First-principles data

r2SCAN+U+rVV10 predicts that tetragonal Rb2AgFeCl6 (I4/m, tetragonal) has a formation energy of -1.51 eV/atom.
DFT (r2SCAN) predicts that tetragonal Li2MnCuP2 (I-42d, tetragonal) has a formation energy of -0.55 eV/atom.
DFT (r2SCAN) predicts that MgIrZn (Pnma) has a formation energy of -0.33 eV/atom.
r2SCAN+rVV10 gives orthorhombic ordered Ba0.5Sr0.5I2 (Imma, orthorhombic) a formation energy of -1.94 eV/atom.